Calculated properties

r2SCAN on HSE06 geometries gives the F-Zn pair ($\mathrm{F_{O}}$–$\mathrm{Zn_{Al}}$) in sapphire (Al$_{2}$O$_{3}$) (charge -1, spin 1/2, about C1 symmetry, nucleus: F with 2 Al at 1.75 to 2.10 Å and 1 Zn at 2.06 Å, part of the defect, 2.06 Å from the atom with the most spin) (remark: this charge is never the stable one; in a test radical the isotropic part was over 25% off the all-electron value) a ¹⁹F isotropic hyperfine interaction A$_{iso}$ of 1862 MHz and a ¹⁹F dipolar hyperfine coupling T (A∥ = A$_{iso}$ + 2T) of 156 MHz. DD-PBE0 on HSE06 geometries predicts that the F-F pair ($\mathrm{F_{O}}$–$\mathrm{F_{O}}$) in hexagonal GeO$_{2}$ (charge -1, spin 1/2, about C1 symmetry, nucleus: F with 1 Ge at 1.73 Å, part of the defect, 2.58 Å from the atom with the most spin) (remark: this charge is never the stable one) has a ¹⁹F isotropic hyperfine interaction A$_{iso}$ of 357 MHz, a ¹⁹F dipolar hyperfine coupling T (A∥ = A$_{iso}$ + 2T) of 30.9 MHz and a spin density integrated over the atom's Voronoi cell of 0.043 electrons. PBEsol on HSE06 geometries gives B on Si's site next to F on O's site in HfSiO4 (I41/amd) (charge +1, spin 1/2, about Cs symmetry, nucleus: F with 2 Hf at 2.10 to 2.23 Å, 1 B at 2.23 Å and 1 O at 2.39 Å, part of the defect, 2.42 Å from the atom with the most spin) (remark: in a test radical the isotropic part was over 25% off the all-electron value) a ¹⁹F isotropic hyperfine interaction A$_{iso}$ of -12.8 MHz and a ¹⁹F dipolar hyperfine coupling T (A∥ = A$_{iso}$ + 2T) of -2.29 MHz. PBEsol on HSE06 geometries gives the As-F pair ($\mathrm{As_{N}}$–$\mathrm{F_{i}}$) in wurtzite GaN (No. 186) (charge 0, spin 1/2, about Cs symmetry, nucleus: F with 3 Ga at 2.04 to 2.15 Å and 1 As at 2.15 Å, part of the defect, 2.15 Å from the atom with the most spin) (remark: this charge is never the stable one; in a test radical the isotropic part was over 25% off the all-electron value) a ¹⁹F isotropic hyperfine interaction A$_{iso}$ of 383 MHz and a ¹⁹F dipolar hyperfine coupling T (A∥ = A$_{iso}$ + 2T) of 225 MHz. PBEsol on HSE06 geometries predicts that F on O's site next to La on Hf's site in monoclinic HfO2 (P21/c) (charge -1, spin 1/2, on the O site with 3 Hf at a mean 2.08 Å, about C1 symmetry, nucleus: F with 2 Hf at 2.12 to 2.20 Å, 1 La at 2.34 Å and 1 O at 2.42 Å, part of the defect, 2.12 Å from the atom with the most spin) (remark: this charge is never the stable one; in a test radical the isotropic part was over 25% off the all-electron value) has a ¹⁹F isotropic hyperfine interaction A$_{iso}$ of 10.6 MHz and a ¹⁹F dipolar hyperfine coupling T (A∥ = A$_{iso}$ + 2T) of 5.71 MHz. DD-PBE0 on HSE06 geometries gives the F-vacancy pair ($\mathrm{F_{O}}$–$\mathrm{V_{Mg}}$) in B1 MgO (charge +2, spin 3/2, about C2v symmetry, nucleus: F with 5 Mg at 2.09 to 2.18 Å, part of the defect, 3.05 Å from the atom with the most spin) (remark: HSE06, which gave the structure, may spread the hole too far) a ¹⁹F isotropic hyperfine interaction A$_{iso}$ of -4.55 MHz, a ¹⁹F dipolar hyperfine coupling T (A∥ = A$_{iso}$ + 2T) of -1.42 MHz and a spin density integrated over the atom's Voronoi cell of 0.000 electrons. HSE predicts that the Al-F pair ($\mathrm{Al_{Zr}}$–$\mathrm{F_{O}}$) in ZrHfO$_{4}$ (No. 7) (polar orthorhombic phase, Hf and Zr in alternate (001) planes, charge -1, spin 1/2, on the O site with 1 Hf and 2 Zr at a mean 2.11 Å, about C1 symmetry, nucleus: F with 1 Al at 1.93 Å, 1 Hf at 2.42 Å and 1 Zr at 2.47 Å, part of the defect, 2.47 Å from the atom with the most spin) (remark: in a test radical the isotropic part was over 25% off the all-electron value) has a ¹⁹F isotropic hyperfine interaction A$_{iso}$ of 151 MHz and a ¹⁹F dipolar hyperfine coupling T (A∥ = A$_{iso}$ + 2T) of 22.0 MHz. DD-PBE0 on HSE06 geometries predicts that the F-vacancy pair ($\mathrm{F_{O}}$–$\mathrm{V_{O}}$) in A-type La$_{2}$O$_{3}$ (charge -2, spin 3/2, on the O site with 6 La at a mean 2.73 Å and the O site with 4 La at a mean 2.39 Å, about Cs symmetry, nucleus: F with 6 La at 2.64 to 2.96 Å and 1 O at 2.97 Å, part of the defect, 2.91 Å from the atom with the most spin) (remark: the ground state is unsure) has a ¹⁹F isotropic hyperfine interaction A$_{iso}$ of 26.5 MHz, a ¹⁹F dipolar hyperfine coupling T (A∥ = A$_{iso}$ + 2T) of 3.45 MHz and a spin density integrated over the atom's Voronoi cell of 0.078 electrons. PBEsol on HSE06 geometries gives the F-Sr pair ($\mathrm{F_{O}}$–$\mathrm{Sr_{Zr}}$) in monoclinic ZrO$_{2}$ (No. 14) (charge 0, spin 1/2, on the O site with 3 Zr at a mean 2.09 Å, about C1 symmetry, nucleus: F with 2 Zr at 2.09 to 2.23 Å and 1 Sr at 2.30 Å, part of the defect, 3.1 Å from the atom with the most spin) (remark: this charge is never the stable one; in a test radical the isotropic part was over 25% off the all-electron value) a ¹⁹F isotropic hyperfine interaction A$_{iso}$ of -0.78 MHz and a ¹⁹F dipolar hyperfine coupling T (A∥ = A$_{iso}$ + 2T) of 1.71 MHz. r2SCAN on HSE06 geometries predicts that F on O's site next to a vacancy of Ga in β-Ga2O3 (C2/m) (charge -1, spin 1/2, on the Ga site with 4 O at a mean 1.84 Å and the O site with 3 Ga at a mean 1.91 Å, about Cs symmetry, nucleus: F with 2 Ga at 1.95 to 1.96 Å, part of the defect, 7.44 Å from the atom with the most spin) (remark: in a test radical the isotropic part was over 25% off the all-electron value) has a ¹⁹F isotropic hyperfine interaction A$_{iso}$ of 0.60 MHz and a ¹⁹F dipolar hyperfine coupling T (A∥ = A$_{iso}$ + 2T) of -0.25 MHz. r2SCAN on HSE06 geometries predicts that C on Si's site next to F on C's site in 4H-SiC (P63mc) (4H polytype, charge 0, spin 1/2, on the hexagonal site of Si and the quasi-cubic site of C, about Cs symmetry, nucleus: F with 1 Si at 1.62 Å, part of the defect, 2.4 Å from the atom with the most spin) (remark: in a test radical the isotropic part was over 25% off the all-electron value) has a ¹⁹F isotropic hyperfine interaction A$_{iso}$ of 68.6 MHz and a ¹⁹F dipolar hyperfine coupling T (A∥ = A$_{iso}$ + 2T) of 14.7 MHz.